Calculated properties

| crystal | space group | theory | result |
|---|---|---|---|
| rhombohedral NaK3Cs4Cl8 | R-3m, no. 166 | r²SCAN+rVV10 | nearest neighbours (Na–Cl) 3.00 Å; nearest neighbours (K–Cl) 3.11 Å; nearest neighbours (Cs–Cl) 3.39 Å |
| tetragonal LuKCs2F6 | I4/m, no. 87 | r2SCAN | quadrupole coupling size (K) 0.098 MHz; highest NQR line (K) 0.049 MHz; field gradient Vzz (Lu) 0.27 ×10²¹ V/m²; field gradient's asymmetry (Lu) 0.00; quadrupole coupling size (Lu) 22.8 MHz; highest NQR line (Lu) 4.88 MHz |